Calculated properties

crystal & case & functional & remark & result \\
\hline
Ge_Si+H near the a-SiO$_{2}$/a-InGaZnO$_{4}$ interface (model 2) & depth in a-SiO$_{2}$ = 2.5 Å, relative to interface 1 & HSE & one site in one model; not checked against measurements & binding energy (positive if bound) relative to a free H atom (Fermi level at the VBM of amorphous InGaZnO4) 5.05 eV; binding energy (positive if bound) relative to a free H atom (Fermi level at mid-gap of amorphous InGaZnO4) 3.74 eV; binding energy (positive if bound) relative to a free H atom (Fermi level at the CBM of amorphous InGaZnO4) 2.43 eV \\
Al-for-In substitution with H introduced near the bixbyite In$_{2}$O$_{3}$(001)/amorphous Al$_{2}$O$_{3}$ heterointerface & in bixbyite In$_{2}$O$_{3}$, 1.1 Å from interface 1 & HISS & one site in one model; not checked against measurements & binding energy (positive if bound) relative to a free H atom (charge +1 before and after) 5.62 eV; binding energy (positive if bound) relative to a free H atom (Fermi level at the VBM of bixbyite In2O3) 4.45 eV; binding energy (positive if bound) relative to a free H atom (Fermi level at mid-gap of bixbyite In2O3) 5.11 eV; binding energy (positive if bound) relative to a free H atom (Fermi level at the CBM of bixbyite In2O3) 3.34 eV \\
W_In-H complex near the a-HfO$_{2}$/a-In$_{3}$GaZn$_{2}$O$_{8}$ interface & depth in a-In$_{3}$GaZn$_{2}$O$_{8}$ = 3.0 Å, relative to interface 1 & HSE & one site in one model; not checked against measurements & binding energy (positive if bound) relative to a free H atom (charge +2 before and after) 1.91 eV \\
Ge on Zn's site with added H near the interface of amorphous Al2O3 on amorphous InGaZn4O7 & 2.3 Å into the amorphous InGaZn4O7 from interface 1 & HSE & one site in one model; its depth differs with its charge; not checked against measurements & binding energy (positive if bound) relative to a free H atom (Fermi level at the VBM of amorphous InGaZn4O7) 4.17 eV; binding energy (positive if bound) relative to a free H atom (Fermi level at mid-gap of amorphous InGaZn4O7) 2.93 eV \\
Si dangling bond (backed by three O) with added H near the interface of nitrided SiO2 on Si(110) & depth in a-SiO$_{2}$ = 6.1 Å, relative to interface 1 & HSE & one site in one model; a lower structure may be missing; this method missed its lab check & binding energy (positive if bound) relative to a free H atom (charge 0 before and after) 4.21 eV; binding energy (positive if bound) relative to a free H atom (Fermi level at the VBM of Si) 3.85 eV; binding energy (positive if bound) relative to a free H atom (Fermi level at mid-gap of Si) 4.21 eV; binding energy (positive if bound) relative to a free H atom (Fermi level at the CBM of Si) 4.21 eV \\
Mg_Ga-H complex near the a-HfO$_{2}$/a-InGa$_{3}$Zn$_{2}$O$_{8}$ interface & depth in a-InGa$_{3}$Zn$_{2}$O$_{8}$ = 2.9 Å, relative to interface 1 & HSE & one site in one model; not checked against measurements & binding energy (positive if bound) relative to a free H atom (charge +1 before and after) 4.43 eV; binding energy (positive if bound) relative to a free H atom (charge 0 before and after) 4.81 eV; binding energy (positive if bound) relative to a free H atom (Fermi level at the VBM of amorphous InGa3Zn2O8) 5.81 eV; binding energy (positive if bound) relative to a free H atom (Fermi level at mid-gap of amorphous InGa3Zn2O8) 4.81 eV; binding energy (positive if bound) relative to a free H atom (Fermi level at the CBM of amorphous InGa3Zn2O8) 3.47 eV \\
H added to a threefold-coordinated Si atom (bonded to three C) near the 4H-SiC(1$\bar{1}$00)–SiO$_{2}$ interface & interface 2, depth 0.4 Å on the 4H-SiC side & HSE & one site in one model; a lower structure may be missing; the defect moves or rebonds away from this site; this method missed its lab check & binding energy (positive if bound) relative to a free H atom (charge +1 before and after) 1.55 eV; binding energy (positive if bound) relative to a free H atom (Fermi level at the VBM of 4H-SiC) 1.55 eV \\
near-interfacial V_O defect with one H atom added, a-Al$_{2}$O$_{3}$ on a-InGa$_{3}$Zn$_{2}$O$_{8}$ & depth in a-InGa$_{3}$Zn$_{2}$O$_{8}$ = 2.6 Å, relative to interface 1 & HISS & one site in one model; includes a wider rearrangement of the stack; a lower structure may be missing; the passivant doesn't stay bonded at the defect; not checked against measurements & binding energy (positive if bound) relative to a free H atom (charge +2 before and after) 1.75 eV; binding energy (positive if bound) relative to a free H atom (Fermi level at the VBM of amorphous InGa3Zn2O8) 5.91 eV; binding energy (positive if bound) relative to a free H atom (Fermi level at mid-gap of amorphous InGa3Zn2O8) 4.01 eV \\